DFT results

With optPBE-vdW, we obtain for CsK₃NiO₄ in Cm (remark: doubtful: it includes the strain energy of another functional's geometry) a ΔH_mix relative to Cs₄NiO₄ (C2/m) and K₄NiO₄ (C2/m) of 14.82 meV per atom.

With optPBE-vdW, we obtain for Cs3KNiO4 in Cm (remark: doubtful: it includes the strain energy of another functional's geometry) a ΔH_mix relative to Cs₄NiO₄ (C2/m) and K₄NiO₄ (C2/m) of 10.40 meV per atom.